compound	space group	theory	result
Ru3 Si4 Zr2	C2/c	r²SCAN	elastic constant (C46) -4.8 GPa
Al2 Ga1 Ir2 Pd1 Ti3	Amm2	r²SCAN	elastic constant (C11) 257 GPa; elastic constant (C12) 124 GPa; elastic constant (C13) 117 GPa; elastic constant (C22) 303 GPa; elastic constant (C23) 151 GPa; elastic constant (C33) 308 GPa
TiNbCP	P63mc	r²SCAN	elastic constant (C11) 368 GPa; elastic constant (C12) 116 GPa; elastic constant (C13) 143 GPa; elastic constant (C33) 408 GPa; elastic constant (C44) 199 GPa
Eu1 K1 S4 Si1	P21	r²SCAN	elastic constant (C44) 8.5 GPa; elastic constant (C55) 11.4 GPa; elastic constant (C66) 16.3 GPa; elastic constant (C15) -7.5 GPa; elastic constant (C25) -0.7 GPa; elastic constant (C35) -0.8 GPa